Computed values

We ran r²SCAN on Al3 Pt5 (#55) and found that its phonon cut-off frequency ν_max is 368 cm-1, its first moment of the normalized phonon density of states is 169 cm-1, its Debye temperature from the mean phonon frequency is 324 K, its largest phonon DOS gap is 9 cm-1, its vibrational zero-point energy is 31.4 meV atom⁻¹ and its heat capacity per unit mass at constant volume and 298 K is 0.176 kJ/(kg K).
When electrons in AgScP2Se6 (P-31c) is calculated with r2SCAN with spin–orbit coupling, the Seebeck coefficient S at T = 300 K and doping concentration 1e+18 cm⁻³ is -713 μV/K, the Seebeck coefficient S at T = 300 K and doping concentration 1e+19 cm⁻³ is -514 μV/K, the Seebeck coefficient S at T = 300 K and doping concentration 1e+20 cm⁻³ is -315 μV/K and the Seebeck coefficient S at T = 300 K and doping concentration 1e+21 cm⁻³ is -117 μV/K.
We ran r2SCAN+rVV10 on Cu2InAlTe4 (I-4) and found that its 1D u_rms(Cu) at 298 K is 0.131 Å, its 1D u_rms(In) at 298 K is 0.116 Å, its 1D u_rms(Al) at 298 K is 0.110 Å and its 1D u_rms(Te) at 298 K is 0.106 Å.
We ran r2SCAN and r2SCAN+rVV10 on F2 N1 P1 (#36) (remark: signs depend on the cell's orientation) and found that its electronic contribution to the electro-optic coefficient r23 is 0.59 pm/V, its electronic contribution to the electro-optic coefficient r33 is -1.19 pm/V, its electronic contribution to the electro-optic coefficient r42 is 0.48 pm/V, its electronic contribution to the electro-optic coefficient r13 is 0.22 pm/V and its electronic contribution to the electro-optic coefficient r51 is 0.17 pm/V.
When Hf1 O5 Y2 (#62) is calculated with r²SCAN, the cohesive energy with SOC is 7.39 eV per atom.
We ran r2SCAN+rVV10 on SrCaTeSe (R3m) and found that its phonon cut-off frequency ν_max is 235 cm-1, its highest Γ-point LO phonon wavenumber is 235 cm-1, its first moment of the normalized phonon density of states is 123 cm-1, its Debye temperature from the mean phonon frequency is 236 K, its largest phonon DOS gap is 0 cm-1 and its vibrational zero-point energy is 22.9 meV atom⁻¹.
When B2 Ba1 La1 O6 (#15) is calculated with r²SCAN, the 1D u_rms(Ba) at 298 K is 0.118 Å, the 1D u_rms(La) at 298 K is 0.104 Å, the 1D u_rms(B) at 298 K is 0.101 Å and the 1D u_rms(O) at 298 K is 0.126 Å.
We ran r²SCAN on DyVO4 (I41/amd) (at 600 K) and found that its phonon frequency below which 50% of the heat is carried for a grain size of 100 nm is 73 cm-1 and its phonon frequency below which 90% of the heat is carried for a grain size of 100 nm is 318 cm-1.